DFT results

With PET-MAD-S 1.6 (machine-learned potential), we obtain for orthorhombic As1 Cu1 F4 (Cmmm) an isotropic shear modulus μ (Hill approximation) of 13.67 GPa, a VRH Young's modulus of 38.56 GPa, a Poisson's ratio νH in the Hill approximation of 0.411, an aggregate compressional wave velocity VP of 4.536 km s⁻¹, a transverse elastic wave velocity in the polycrystal of 1.766 km s⁻¹ and a Debye temperature (elastic) of 250.1 K.
With GGA-PBEsol, we obtain for tetragonal Ba2 O6 Os1 Ta1 (P4/mmm) a ΔHf of -2.49 eV/atom.
Calculations on CdZnTe2 (P3m1) with GGA-PBE yield an average electron effective mass of 0.07 m₀.
Calculations on trigonal Mo1 Nb1 Se2 Te2 (P3m1) with rev-vdW-DF2 yield a N(E) within ~0.2 eV of EF of 0.581 states/eV per atom.